First-principles data

1. hydroxylated (101) face of α-cristobalite SiO2 with 4.9 OH nm⁻² present as single silanols, band of the antisymmetric Si-O stretch of O bonded to two Si (one mode per cell) at the reacting site after the step O-SiMe3* + SiH2Cl2 → O-SiH2Cl* + SiMe3Cl (earlier: SiMe3(NMe2) binds at O-H and loses NMe2 as HNMe2), cell area 1.6 nm²: DFT (PBEsol) (remark: not checked against measurements; the product may have lower forms; rough, from few k-points) infrared intensity (per cell, summed over both in-plane directions) 92 km/mol
2. amorphous GaZnO_x (Ga/Zn = 1/1), Zn atom (bonded to 4 O; 3.55 Å from the defect) at interstitial H (charge +1; as a hydroxyl; nearest metals Zn at 2.3 Å, Zn at 2.3 Å, Ga at 2.4 Å, Zn at 2.5 Å and Ga at 3.0 Å): HSE06 on r2SCAN geometries (remark: such values missed their lab check; a learned potential made the glass) quadrupole coupling C_Q of ⁶⁷Zn 39.5 MHz